Computed values

compound, case, theory, remark, energy relative to the polar Pca21 phase [meV per formula unit]
t-phase HfO2 (P42/nmc) with 6.25% Al (cation-site basis) and 1.56% compensating O vacancies (O-site basis), "cell and ions relaxed to zero stress, single Hf30Al2O63 SQS cell", HSE06 on r2SCAN+rVV10 geometries, "the same calculation in r2SCAN+rVV10 missed its lab check; the tetragonal cell is distorted, and is tetragonal only on average", 15.7
tantalum and nitrogen co-doped monoclinic ZrO2 (P21/c) with cation-site and anion-site dopant fractions of 3.12% and 1.56% respectively, "cell and ions relaxed to zero stress, single Zr31TaO63N SQS cell", PBEsol, not checked against measurements, -55.6
Sb-doped orthorhombic Pbcn Hf0.5Zr0.5O2 with 6.25% of cation sites doped and charge-compensating O vacancies on 1.56% of O sites, "cell and ions relaxed to zero stress, single Hf15Zr15Sb2O63 SQS cell", HSE06 on r2SCAN+rVV10 geometries, not checked against measurements, 29.3
Ga/Ta co-doped tetragonal ZrO2 (P42/nmc) with 3.12% Ga and 3.12% Ta on the cation sites, "cell and ions relaxed to zero stress, single Zr30GaTaO64 SQS cell", r2SCAN, the same calculation in r2SCAN+rVV10 missed its lab check, 14.4
"Gd,Ge-codoped t-Hf0.5Zr0.5O2 (P42/nmc) with 6.25% Gd and 3.12% Ge on the cation sublattice and 1.56% of O sites vacant for charge compensation", "cell and ions relaxed to zero stress, single Zr15Hf14Gd2GeO63 SQS cell", r2SCAN+rVV10, this method missed its lab check, -12.1
Y/Ta co-doped tetragonal HfO2 (P42/nmc) with 6.25% Y and 6.25% Ta on the cation sites, "cell and ions relaxed to zero stress, single Hf28Y2Ta2O64 SQS cell", HSE06 on r2SCAN+rVV10 geometries, "the same calculation in r2SCAN+rVV10 missed its lab check; the tetragonal cell is distorted, and is tetragonal only on average", 51.3
antipolar Pbca-Hf0.5Zr0.5O2 with 3.12% O-site vacancies that are not charge-compensated, "cell and ions relaxed to zero stress, single Hf16Zr16O62 SQS cell", LDA, not checked against measurements, -18.2
Ba-substituted m-phase ZrO2 (P21/c) with a Ba cation fraction of 3.12% and a compensating O-vacancy fraction of 1.56%, "cell and ions relaxed to zero stress, single Zr31BaO63 SQS cell", HSE06 on r2SCAN+rVV10 geometries, not checked against measurements, -45.7
"zirconium-doped tetragonal HfO2 (P42/nmc) at 75% cation substitution, dopants stacked in consecutive adjacent cation planes normal to the polar structure's b axis", "Zr24Hf8O64 supercell, cell shape and volume relaxed to zero stress", HSE06 on r2SCAN+rVV10 geometries, the same calculation in r2SCAN+rVV10 missed its lab check, 43.0
non-polar orthorhombic Pbcn polymorph of Hf0.5Zr0.5O2 with 6.25 cat.% Sn and uncompensated vacancies on 1.56% of O sites, "cell and ions relaxed to zero stress, single Hf15Zr15Sn2O63 SQS cell", PBEsol, not checked against measurements, 74.4
"tin-doped tetragonal-phase HfO2 (P42/nmc), doping level 3.12% of cation sites", "cell and ions relaxed to zero stress, single Hf31SnO64 SQS cell", LDA, the same calculation in r2SCAN+rVV10 missed its lab check, 65.7
t-phase Hf0.5Zr0.5O2 (P42/nmc) with 6.25% Yb (cation-site basis) and 1.56% compensating O vacancies (O-site basis), "cell and ions relaxed to zero stress, single Hf15Zr15Yb2O63 SQS cell", PBEsol, the same calculation in r2SCAN+rVV10 missed its lab check, 20.5
tetragonal (P42/nmc) ZrO2 with Be on 6.25% of the cation sites and compensating vacancies on 3.12% of the O sites, "stress-free, one quasi-random Zr30Be2O62 cell", PBEsol, the same calculation in r2SCAN+rVV10 missed its lab check, -39.3
Y/Nb co-doped tetragonal ZrO2 (P42/nmc) with 12.5% Y and 12.5% Nb on the cation sites, "cell and ions relaxed to zero stress, single Zr24Y4Nb4O64 SQS cell", r2SCAN+rVV10, this method missed its lab check, -23.3
Gd-substituted m-phase ZrO2 (P21/c) with a Gd cation fraction of 6.25% and a compensating O-vacancy fraction of 1.56%, "cell and ions relaxed to zero stress, single Zr30Gd2O63 SQS cell", r2SCAN+rVV10, not checked against measurements, -22.0
"antipolar orthorhombic (Pbca) Hf0.5Zr0.5O2 doped with 12.5 cat.% La, charge-compensated by oxygen vacancies on 3.12% of the O sites", "cell and ions relaxed to zero stress, single Hf14Zr14La4O62 SQS cell", r2SCAN, not checked against measurements, 1.1